r2SCAN meta-GGA predicts that a neutral Li interstitial in Ba2UNiO6 (Fm-3m, No. 225) (40-atom supercell) has a M_tot per cell of 9 μB and a highest spin magnetic moment among all atomic sites of 1.620 μB.

PET-MAD-S 1.6 (machine-learned potential) predicts that the (10-10) facet of Mg3Y3IrZn2 (P-62m, No. 189) (12.3-Å-thick slab) has a surface energy per unit area of 1.18 J m-2.

HSE06 hybrid DFT gives substitutional Br on the O site in ZnO (F-43m, No. 216) (1 out of 16) a calculated largest E_g near the Fermi energy of 2.098 eV and a calculated occupied-unoccupied gap of 0.000 eV. As measured, undoped ZnO (zinc blende, F-43m) has a band gap of 3.27 eV.

r2SCAN meta-GGA predicts that Mo6PtGa (Pm-3, No. 200) has a density of states within about 0.4 eV of the Fermi energy of 0.655 states/eV per atom.

r2SCAN meta-GGA gives a neutral Ga vacancy defect in BiGaO3 (Pnma, No. 62) (40-atom supercell) an average nearest-neighbor outward relaxation at the defect site of 0.189 Å and a maximum host-atom displacement of 0.532 Å.

DFT (PBEsol) predicts that the (110) surface of Cd4S3Se (Pmn21) (10.9 Å film) has a CBM depth below vacuum of 4.40 eV.

HSE06 hybrid DFT predicts that the (1 1 0) facet of ScAuAgGa (F-43m, No. 216) (6.9-Å-thick slab) (remark: doubtful: the cells may differ in a second way, such as a distortion that only some of them made, so their differences needn't come from the stated change) has a WF of 4.16 eV.

r2SCAN meta-GGA predicts that the (11-20) facet of LiBa2CuP2 (P-6m2, No. 187) (10.7-Å-thick slab) has a CBM depth below vacuum of 2.10 eV.

DFT-LDA predicts that the (1 0 0) facet of Sr4BiBr5 (C2/m, No. 12) (9.2-Å-thick slab) has an ionization energy of 3.77 eV.

DFT-LDA predicts that a sheet of InAt3 (C2/m) (2 layers) has a calculated minimum vertical band gap of 1.247 eV.

HSE06 hybrid DFT gives the (101) surface of Ca3W2N6 (I4/mmm) (11.4 Å film) (remark: doubtful: it includes the strain energy of another functional's geometry) a surface energy per unit area of 0.95 J m-2.

r²SCAN+SOC predicts that the (1 1 0) facet of HfZrMoZn (P4mm, No. 99) (4.8-Å-thick slab) has a WF of 4.17 eV.

r2SCAN meta-GGA predicts that the (1 0 0) facet of La3Ir (Pnma, No. 62) (11.0-Å-thick slab) has a density of states within about 0.2 eV of the Fermi energy of 1.230 states/eV per atom.

HSE06 hybrid DFT gives a neutral Rh interstitial in HgRhF6 (R-3, No. 148) (32-atom supercell) a calculated largest E_g near the Fermi energy of 2.245 eV, a calculated occupied-unoccupied gap of 0.000 eV, a M_tot per cell of 1 μB and a highest spin magnetic moment among all atomic sites of 0.214 μB.

r2SCAN meta-GGA predicts that a neutral Li interstitial in Li2MgRuO4 (P2/m) (32-atom cell) has a maximum host-atom displacement of 1.598 Å.

PET-OMat-S (machine-learned potential) predicts that Co6AgIrAl8 (Pm-3m) has a ΔH_f of -0.51 eV/atom.

DFT (PBEsol) gives LaAgO (P4/nmm, No. 129) a lowest optical phonon frequency at Γ (imaginary shown as negative) of 45.22 cm^-1.

DFT (PBEsol) predicts that the (0 0 1) facet of V3Cu2 (I4/mmm, No. 139) (20.6-Å-thick slab) has a WF of 4.64 eV.

r2SCAN meta-GGA gives substitutional Hg on the Cd site (site 1 of 2) in Cd2Zn5Te7 (R3m, No. 160) (1 out of 6) a lattice constant a of 4.404 Å, a c-axis lattice parameter of 76.04 Å, a doped-site bond distance d_avg, averaged over the 4 nearest neighbours of 2.802 Å and a ΔV_atom/V_atom of 0.037 %.

HSE06 hybrid DFT gives a slab model of the (010) surface of Ca2Pt2Cd (with a thickness of about 9 Å) a density of states within about 0.2 eV of the Fermi energy of 0.263 states/eV per atom.

HSE06 hybrid DFT gives substitutional Si on the P site (site 2 of 4) in InGa3P3As (Cm, No. 8) (1 out of 12) a calculated largest E_g near the Fermi energy of 1.569 eV and a calculated occupied-unoccupied gap of 0.000 eV.

rVV10 predicts that AgCrO3F (C2/m, No. 12) has a lattice constant a of 9.264 Å, a b lattice parameter of 7.706 Å and a c-axis lattice parameter of 4.904 Å.

r2SCAN meta-GGA gives substitutional vanadium on the Si site in zircon-type HfSiO4 (1 out of 8) a M_tot per cell of 1 μB and a highest spin magnetic moment among all atomic sites of 0.769 μB.

r2SCAN meta-GGA gives the (11-20) surface of Co3CuAl2 (P3m1) (5.2 Å film) (remark: doubtful) a surface energy per unit area of 1.79 J m-2.